Computed values

amorphous In-Ga oxide (In:Ga = 2:1), O atom (bonded to 2 In and 1 Ga; 2.79 Å from the defect) at an O vacancy (charge 0; the missing O was bonded to 2 In and 1 Ga; nearest metals Ga at 1.5 Å, In at 1.9 Å, In at 2.4 Å, In at 3.2 Å and Ga at 3.3 Å) | r2SCAN meta-GGA (remark: such values missed their lab check; a learned potential made the glass) | quadrupole coupling C_Q of ¹⁷O 5.30 MHz | field-gradient asymmetry η 0.58
amorphous mixed oxide of indium, gallium and zinc in the atomic proportions 3:2:1, O atom (bonded to 1 In, 1 Ga and 2 Zn; 3.21 Å from the defect) at interstitial H (charge -1; as a hydroxyl; nearest metals Zn at 2.4 Å, Zn at 2.6 Å, Ga at 2.7 Å, In at 2.7 Å and In at 3.0 Å) | r2SCAN meta-GGA (remark: such values missed their lab check; a learned potential made the glass; metals trap two of the electrons, and in HSE06 such forms are almost never as stable as charge +1; includes a lasting rearrangement of the glass) | quadrupole coupling C_Q of ¹⁷O -4.14 MHz | field-gradient asymmetry η 0.51
amorphous mixed oxide of indium, gallium and zinc in the atomic proportions 1:1:4, O atom (bonded to 1 Ga and 2 Zn at 1.81 to 1.95 Å), pristine, quenched model 5 | LAK on r2SCAN geometries (remark: such values missed their lab check; a learned potential made the glass) | quadrupole coupling C_Q of ¹⁷O -4.15 MHz
amorphous In-Zn-O with In:Zn = 1:5, O atom (bonded to 1 In and 3 Zn; 2.68 Å from the defect) at an O vacancy holding one H (charge -1; as H on metal; the missing O was bonded to 1 In and 3 Zn; nearest metals Zn at 1.6 Å, Zn at 1.9 Å, In at 2.1 Å, Zn at 2.5 Å and Zn at 3.1 Å) | HSE06 on r2SCAN geometries (remark: such values missed their lab check; a learned potential made the glass; it may ionize in a larger cell; metals trap two of the electrons, and in HSE06 such forms are almost never as stable as charge +1) | quadrupole coupling C_Q of ¹⁷O 2.17 MHz
amorphous In-Ga-O with In:Ga = 1:2, O atom (bonded to 1 In and 2 Ga; 2.37 Å from the defect) at interstitial H (charge -1; as a hydroxyl; nearest metals Ga at 2.4 Å, Ga at 2.4 Å, Ga at 2.5 Å, In at 2.6 Å and Ga at 3.1 Å) | r2SCAN meta-GGA (remark: such values missed their lab check; a learned potential made the glass; metals trap two of the electrons, and in HSE06 such forms are almost never as stable as charge +1; includes a lasting rearrangement of the glass) | quadrupole coupling C_Q of ¹⁷O 5.26 MHz | field-gradient asymmetry η 0.19
amorphous mixed oxide of indium, gallium and zinc in the atomic proportions 1:4:1, O atom (bonded to 1 In and 2 Ga at 1.84 to 2.23 Å), pristine, quenched model 4 | r2SCAN with semicore states (remark: such values missed their lab check; a learned potential made the glass) | quadrupole coupling C_Q of ¹⁷O 5.13 MHz
amorphous In-Ga-O with In:Ga = 1:1, O atom (neighbours Ga at 1.88 Å (which has 4 O), In at 2.10 Å (6 O), In at 2.13 Å (4 O); 3.15 Å from the defect) at an O vacancy holding one H (charge -1; as H on metal; the missing O was bonded to 2 In and 2 Ga; nearest metals Ga at 2.3 Å, In at 2.3 Å, Ga at 2.5 Å, In at 2.7 Å and Ga at 2.8 Å) | r2SCAN meta-GGA (remark: such values missed their lab check; a learned potential made the glass; it may ionize in a larger cell; metals trap two of the electrons, and in HSE06 such forms are almost never as stable as charge +1) | quadrupole coupling C_Q of ¹⁷O 4.27 MHz | field-gradient asymmetry η 0.59
amorphous In-Zn oxide (In:Zn = 2:1), O atom (bonded to 3 In and 1 Zn at 1.97 to 2.23 Å), defect-free, quenched sample 3 | LAK on r2SCAN geometries (remark: such values missed their lab check; a learned potential made the glass; the sign means little, as η is near 1) | quadrupole coupling C_Q of ¹⁷O 2.09 MHz
amorphous mixed oxide of indium, gallium and zinc in the atomic proportions 2:1:3, O atom (bonded to 2 In, 1 Ga and 1 Zn; to 2 In and 1 Zn without the defect; 2.85 Å from the defect) at interstitial H (charge +1; as a hydroxyl; nearest metals Zn at 2.4 Å, Zn at 2.5 Å, In at 2.5 Å, Ga at 2.7 Å and In at 2.7 Å) | LAK on r2SCAN geometries (remark: such values missed their lab check; a learned potential made the glass; includes a lasting rearrangement of the glass) | quadrupole coupling C_Q of ¹⁷O -2.17 MHz
amorphous In-Ga-O with In:Ga = 1:5, O atom (bonded to 1 In and 2 Ga at 1.89 to 2.18 Å), pristine, quenched model 4 | r2SCAN with semicore states (remark: such values missed their lab check; a learned potential made the glass) | quadrupole coupling C_Q of ¹⁷O 5.09 MHz
amorphous Ga-Zn oxide (Ga:Zn = 1:1), O atom (neighbours Ga at 1.84 Å (which has 4 O), Ga at 1.85 Å (4 O), Zn at 1.93 Å (4 O); 3.76 Å from the defect) at an O vacancy (charge +2; the missing O was bonded to 2 Ga and 1 Zn; nearest metals Ga at 1.9 Å, Zn at 2.0 Å, Ga at 2.7 Å, Ga at 3.3 Å and Zn at 3.4 Å) | HSE06 on r2SCAN geometries (remark: such values missed their lab check; a learned potential made the glass) | quadrupole coupling C_Q of ¹⁷O 4.34 MHz | field-gradient asymmetry η 0.12
amorphous In-Zn-O with In:Zn = 1:1, O atom (bonded to 1 In and 3 Zn; 2.57 Å from the defect) at an O vacancy with one H 2.3 Å away (charge -1; as H on metal; the missing O was bonded to 1 In and 3 Zn; the metals nearest to the vacant site are In at 1.5 Å, Zn at 1.7 Å, Zn at 1.9 Å, Zn at 2.4 Å and Zn at 3.4 Å) | HSE06 on r2SCAN geometries (remark: such values missed their lab check; a learned potential made the glass; it may ionize in a larger cell; metals trap two of the electrons, and in HSE06 such forms are almost never as stable as charge +1) | quadrupole coupling C_Q of ¹⁷O -3.97 MHz
amorphous mixed oxide of indium, gallium and zinc in the atomic proportions 3:1:1, O atom (bonded to 2 In and 2 Zn; 3.58 Å from the defect) at interstitial H (charge +1; as a hydroxyl; nearest metals In at 2.4 Å, Zn at 2.5 Å, Zn at 2.6 Å, In at 2.6 Å and In at 2.6 Å) | HSE06 on r2SCAN geometries (remark: such values missed their lab check; a learned potential made the glass) | quadrupole coupling C_Q of ¹⁷O -1.76 MHz
amorphous mixed oxide of indium, gallium and zinc in the atomic proportions 2:3:1, O atom (bonded to 1 In, 1 Ga and 1 Zn; to 1 In, 1 Ga and 2 Zn without the defect; 2.85 Å from the defect) at an O vacancy holding one H (charge +1; as H on metal; the missing O was bonded to 2 In and 2 Ga; nearest metals Ga at 1.9 Å, In at 2.3 Å, Ga at 2.5 Å, In at 2.8 Å and Ga at 3.6 Å) | LAK on r2SCAN geometries (remark: such values missed their lab check; a learned potential made the glass) | quadrupole coupling C_Q of ¹⁷O 4.90 MHz
amorphous In-Zn-O with In:Zn = 5:1, O atom (bonded to 2 In and 2 Zn; 3.16 Å from the defect) at an O vacancy with one H 3.7 Å away (charge -1; as H on metal; the missing O was bonded to 3 In; the metals nearest to the vacant site are In at 1.9 Å, In at 2.0 Å, In at 2.4 Å, In at 2.7 Å and Zn at 4.0 Å) | HSE06 on r2SCAN geometries (remark: such values missed their lab check; a learned potential made the glass; the structure isn't a minimum in HSE06; it may ionize in a larger cell; metals trap two of the electrons, and in HSE06 such forms are almost never as stable as charge +1) | quadrupole coupling C_Q of ¹⁷O -2.50 MHz
amorphous mixed oxide of indium, gallium and zinc in the atomic proportions 4:1:1, O atom (bonded to 2 In and 2 Zn at 1.96 to 2.24 Å), pristine, quenched model 6 | r2SCAN with semicore states (remark: such values missed their lab check; a learned potential made the glass) | quadrupole coupling C_Q of ¹⁷O -1.04 MHz